r²SCAN gives AlCoGe [Pnma] a mean Bader basin volume (Co) of 16.0 Å³, a mean Bader basin volume (Al) of 6.8 Å³ and a mean Bader basin volume (Ge) of 19.8 Å³. r²SCAN predicts that Mg5AlSn4 [P4/mmm] has a resistivity times mean free path along worst axis of 15.3 ×10⁻¹⁶ Ω m². HSE predicts that Fr3LaAs2O8 [P-3m1] has a calculated band gap of 5.50 eV. r²SCAN gives PdRh3Fe2 [P4/mmm] a mean Bader basin volume (Fe) of 9.9 Å³, a mean Bader basin volume (Rh) of 15.9 Å³ and a mean Bader basin volume (Pd) of 16.0 Å³.